crystal	case	functional	remark	result
MoCl₄(ads) on Mo₃Si(110) (Si-term., 3.7 N(CH₃)₂/nm² preadsorbed)	surface cell area 1.35 nm²	rev-vdW-DF2	the layer rearranges into a higher form than its reference, and a lower one may exist; the search may have missed a lower arrangement of the layer	net atoms-in-molecules (AIM) charge of the adsorbate -1.07 e; ΔΦ (after minus before adsorption) 1.10 eV; highest harmonic vibrational frequency of the adsorbate 346 1/cm
CH3CH2I adsorbed on Mo(110) precovered with 2.3 (Cp) per nm²	1.75 nm² cell	rev-vdW-DF2	-	net atoms-in-molecules (AIM) charge of the adsorbate -0.24 e; ΔΦ (after minus before adsorption) -0.07 eV; highest harmonic vibrational frequency of the adsorbate 3048 1/cm
N₂H₄ on Rh(211) with 2.8 preadsorbed CH₂CHCH₂ per nm²	surface cell area 1.07 nm²	rev-vdW-DF2	-	net atoms-in-molecules (AIM) charge of the adsorbate 0.26 e; ΔΦ (after minus before adsorption) -0.52 eV; highest harmonic vibrational frequency of the adsorbate 3396 1/cm
CH4 adsorbed on Al-terminated Al3Ta(110) precovered with 8.6 CH3 per nm²	1.4 nm² cell	rev-vdW-DF2	the layer has a lower arrangement that the search missed	net atoms-in-molecules (AIM) charge of the adsorbate -0.01 e; ΔΦ (after minus before adsorption) -0.02 eV; highest harmonic vibrational frequency of the adsorbate 3060 1/cm
AlEt3 adsorbed on bare In0.5Ga0.5As(110)	adsorbed without dissociation, 0.69/nm²	r2SCAN+rVV10	the alloy is an ordered stand-in	net QTAIM charge of the adsorbate 0.23 e; vacuum level shift upon adsorption -0.34 eV
Si₂Cl₆ on tetragonal MoSi₂(112), Si-terminated, precovered with PF₃ (3.2 nm⁻²)	surface cell area 1.24 nm²	rev-vdW-DF2	an adsorbed state may be short-lived	net atoms-in-molecules (AIM) charge of the adsorbate 0.00 e; ΔΦ (after minus before adsorption) -0.12 eV; highest harmonic vibrational frequency of the adsorbate 589 1/cm
ClF₃-adsorbed slab of hydroxylated β-Ga₂O₃(010) with 5.8 terminal OH and 5.8 bridging OH per nm²	adsorbed without dissociation, 0.73/nm²	r2SCAN+rVV10	partly dissociated, with a bond stretched by over 18%; at best metastable, as a reacted form is lower in r2SCAN+rVV10	net QTAIM charge of the adsorbate -0.32 e; vacuum level shift upon adsorption 0.32 eV
atomic Cl on Si-terminated IrSi(011) (b < a < c setting) with 12.7 F per nm² preadsorbed	surface cell area 1.57 nm²	rev-vdW-DF2	the surface itself rearranges; the layer rearranges into a lower form than its reference; an adsorbed state may be short-lived; the search may have missed a lower arrangement of the layer; may include a further rebuilding of the surface; the layer is metastable	net atoms-in-molecules (AIM) charge of the adsorbate -0.52 e; ΔΦ (after minus before adsorption) -0.01 eV; highest harmonic vibrational frequency of the adsorbate 269 1/cm
HBr at the mono-F-terminated Si(111) surface, one F per topmost Si	adsorbed without dissociation, 0.87/nm²	r2SCAN+rVV10	an idealized termination	net QTAIM charge of the adsorbate 0.02 e; vacuum level shift upon adsorption -0.08 eV
pyridine adsorbed on bare WC(0001), ending in W	coverage 1.14 per nm², intact	r2SCAN+rVV10	-	net QTAIM charge of the adsorbate -1.19 e; change in surface work function due to the adsorbate -1.08 eV
SiCl₂N(CH₃)₂ on Si-terminated Mo₅Si₃(110)	-	rev-vdW-DF2	-	net atoms-in-molecules (AIM) charge of the adsorbate -0.32 e; ΔWF on adsorption, 1.01 nm² per adsorbate -0.12 eV; highest harmonic vibrational frequency of the adsorbate 3045 1/cm
Cp adsorbed on Ir(211) precovered with 5.5 O per nm²	surface cell area 1.09 nm²	rev-vdW-DF2	-	net atoms-in-molecules (AIM) charge of the adsorbate 0.11 e; ΔΦ (after minus before adsorption) -0.97 eV; highest harmonic vibrational frequency of the adsorbate 3125 1/cm
HCOOH adsorbed on hydroxylated rutile SnO2(110), with 4.7 terminal OH and 4.7 bridging OH per nm²	coverage 0.78 per nm², intact	r2SCAN+rVV10	-	net QTAIM charge of the adsorbate -0.03 e; vacuum level shift upon adsorption -0.11 eV
CH3 adsorbed on Al-terminated γ-TiAl(110) precovered with 17.5 Al per nm²	1.37 nm² cell	rev-vdW-DF2	-	net atoms-in-molecules (AIM) charge of the adsorbate -0.70 e; ΔΦ (after minus before adsorption) 0.00 eV; highest harmonic vibrational frequency of the adsorbate 3011 1/cm
Si2H6 adsorbed on Ni-terminated δ-Ni2Si(100) (axes b < a < c) precovered with 2.9 PF3 per nm²	1.05 nm² cell	rev-vdW-DF2	the layer rearranges into a higher form than its reference, and a lower one may exist; it may split as it lands	net atoms-in-molecules (AIM) charge of the adsorbate 0.10 e; ΔΦ (after minus before adsorption) -0.22 eV; highest harmonic vibrational frequency of the adsorbate 2138 1/cm
adsorbed SiH₂Cl₂ on clean ZrN(100)	adsorbed without dissociation, 0.73/nm²	r2SCAN+rVV10	at best metastable, as a reacted form is lower in r2SCAN+rVV10	net QTAIM charge of the adsorbate -0.11 e; change in surface work function due to the adsorbate 0.61 eV
Si2H6 adsorbed on Si-terminated MnP-type RhSi(011) (axes b < a < c) precovered with 10.1 F per nm²	1.58 nm² cell	rev-vdW-DF2	the surface itself rearranges; an adsorbed state may be short-lived; the layer has a lower arrangement that the search missed; may include a further rebuilding of the surface	net atoms-in-molecules (AIM) charge of the adsorbate 0.47 e; ΔΦ (after minus before adsorption) -0.48 eV; highest harmonic vibrational frequency of the adsorbate 2199 1/cm
TaBr₅(ads) on TaSi₂(101̄2) (Si-term., 6.5 CH₃/nm² preadsorbed)	surface cell area 1.53 nm²	rev-vdW-DF2	the surface itself rearranges	net atoms-in-molecules (AIM) charge of the adsorbate -0.37 e; ΔΦ (after minus before adsorption) 0.70 eV; highest harmonic vibrational frequency of the adsorbate 269 1/cm
Zr(CH3)Cp2 adsorbed on Al-terminated D023-ZrAl3(110)	-	rev-vdW-DF2	-	net atoms-in-molecules (AIM) charge of the adsorbate -0.18 e; ΔWF on adsorption, 2.45 nm² per adsorbate -0.62 eV; highest harmonic vibrational frequency of the adsorbate 3151 1/cm
AsH₃ adsorbate on the Ti-terminated face of bare TiN(111)	adsorbed without dissociation, 1.08/nm²	r2SCAN+rVV10	the slab's magnetism is unchecked; the slab's magnetism is probably much exaggerated; at best metastable, as a reacted form is lower in r2SCAN+rVV10	net QTAIM charge of the adsorbate -0.18 e; change in surface work function due to the adsorbate -0.44 eV; magnitude of the net Hirshfeld spin moment on the adsorbate 0.16 μB
SiH2I adsorbed on Si-terminated tetragonal WSi2(112) precovered with 12.9 O per nm²	1.24 nm² cell	rev-vdW-DF2	the surface itself rearranges; may include a further rebuilding of the surface	net atoms-in-molecules (AIM) charge of the adsorbate -0.01 e; ΔΦ (after minus before adsorption) -0.43 eV; highest harmonic vibrational frequency of the adsorbate 2180 1/cm
CH₃ on Si-terminated C54 TiSi₂(111) with a preadsorbed fluorine density of 15.4 × 10¹⁴ atoms/cm²	surface cell area 1.36 nm²	rev-vdW-DF2	the surface itself rearranges; the layer rearranges into a higher form than its reference, and a lower one may exist; the layer has a lower arrangement that the search missed; may include a further rebuilding of the surface	net atoms-in-molecules (AIM) charge of the adsorbate -0.57 e; ΔΦ (after minus before adsorption) -0.63 eV; highest harmonic vibrational frequency of the adsorbate 3067 1/cm
Al(Me-amd) adsorbed on Cu(111)	Me-amd: N,N'-dimethylacetamidinate	rev-vdW-DF2	-	net atoms-in-molecules (AIM) charge of the adsorbate 0.98 e; ΔWF on adsorption, 0.9 nm² per adsorbate -1.79 eV; highest harmonic vibrational frequency of the adsorbate 3050 1/cm
W(NtBu)2(NMe2)2 adsorbed on bare Si0.5Ge0.5(100), with buckled dimers (p(2×2))	adsorbed without dissociation, 0.41/nm²	r2SCAN+rVV10	partly dissociated, with a bond stretched by over 18%; one random arrangement of the alloy; some Bader basins are ill defined	net QTAIM charge of the adsorbate -0.64 e
CH₂CN on Al/Ru-terminated RuAl(110)	-	rev-vdW-DF2	-	net atoms-in-molecules (AIM) charge of the adsorbate -1.23 e; ΔWF on adsorption, 1.01 nm² per adsorbate -0.20 eV; highest harmonic vibrational frequency of the adsorbate 3107 1/cm
SiHCl₃ adsorbed on silicon-terminated NbSi₂(101̄2) after deposition of 13.7 at./nm² of silicon	surface cell area 1.53 nm²	rev-vdW-DF2	the layer has a lower arrangement that the search missed	net atoms-in-molecules (AIM) charge of the adsorbate -0.07 e; ΔΦ (after minus before adsorption) 0.08 eV; highest harmonic vibrational frequency of the adsorbate 2210 1/cm
CH adsorbed on Al-terminated Ni2Al3(10-11)	-	rev-vdW-DF2	-	net atoms-in-molecules (AIM) charge of the adsorbate -2.29 e; ΔWF on adsorption, 1.21 nm² per adsorbate -0.11 eV; highest harmonic vibrational frequency of the adsorbate 2957 1/cm
β-Si₃N₄(101̄0) surface bearing 4.5 NH₂ and 4.5 NH per nm², with adsorbed CH₄	adsorbed without dissociation, 0.76/nm²	r2SCAN+rVV10	-	net QTAIM charge of the adsorbate -0.01 e; vacuum level shift upon adsorption -0.01 eV
CH₃CH₂OH adsorbed on F-precovered Ru(0001) with 11.8 F atoms per nm²	surface cell area 1.02 nm²	rev-vdW-DF2	-	net atoms-in-molecules (AIM) charge of the adsorbate 0.25 e; ΔΦ (after minus before adsorption) -0.83 eV; highest harmonic vibrational frequency of the adsorbate 3062 1/cm
CO on bare germanium(111), (2×2) with adatoms and rest atoms	adsorbed without dissociation, 0.60/nm²	r2SCAN+rVV10	at best metastable, as a reacted form is lower in r2SCAN+rVV10	net QTAIM charge of the adsorbate -0.04 e; vacuum level shift upon adsorption 0.00 eV
HNMe2 adsorbed on AlN(0001), with OH on three in four of the top Al atoms and H2O on the rest	adsorbed without dissociation, 1.00/nm²	r2SCAN+rVV10	the slab has an unscreened polarization field; the surface is metastable, as it has a lower form; at best metastable, as a reacted form is lower in r2SCAN+rVV10	net QTAIM charge of the adsorbate 0.06 e; vacuum level shift upon adsorption -0.31 eV
CH₃CH₂CH on Si/Ti-terminated Ti₅Si₃(0001)	-	rev-vdW-DF2	the program warned about an electronic state	net atoms-in-molecules (AIM) charge of the adsorbate -0.89 e; ΔWF on adsorption, 1.44 nm² per adsorbate -0.39 eV; highest harmonic vibrational frequency of the adsorbate 3015 1/cm